Simulation summary

CoNi2Cu3Al6 (Pm) by BLYP -> net magnetic moment 0.0 μB per atom
RuCo2Ni2 (C2/m) by LDA -> net magnetic moment 0.8 μB per atom